DFT results

| formula | symmetry | functional | aggregate compressional wave velocity VP [km/s] | transverse sound velocity vt of the polycrystalline aggregate [km/s] | elastic Debye temperature θD [K] |
|---|---|---|---|---|---|
| ZnGaAg₂Sr | Imm2, No. 44 | PBEsol | 3.305 | 1.173 | 143.2 |
| ZrLa₃O | Pm-3m, No. 221 | SevenNet-l3i5 (machine-learned potential) | 3.601 | 1.634 | 184.5 |
| MgZn4HgSe4Te2 | Cm | PBEsol | 3.797 | 1.925 | 217.5 |
| Zn₂Fe₂OS₃ | C222, No. 21 | PBEsol | 4.340 | 1.798 | 242.1 |
| half-Heusler PdZrGe | - | SevenNet-0+D3(BJ) (machine-learned potential) | 4.577 | 1.511 | 191.9 |
| Mg2BeHgZn2Te3S3 | P1 | PBEsol | 4.115 | 2.090 | 240.3 |
| InAgFr₂Cl₆ | Fm-3m, No. 225 | PET-MAD-S 1.6 (machine-learned potential) | 3.266 | 1.797 | 193.8 |
| Ni₂CoPt₆Cd₃ | C2/m, No. 12 | r2SCAN | 4.241 | 2.096 | 282.7 |
| Rb₂SBr₆ | Fm-3m, No. 225 | PET-OMat-S (machine-learned potential) | 2.252 | 1.252 | 127.8 |
| TiAuIn | F-43m | PET-OMAD-S (machine-learned potential) | 4.405 | 2.306 | 281.4 |
| VTi₂Si₂Ge | Cmmm, No. 65 | PBEsol | 6.321 | 3.087 | 427.8 |
| AlZnPtRu | F-43m, No. 216 | MACE-MPA-0 (machine-learned potential) | 5.261 | 2.757 | 381.9 |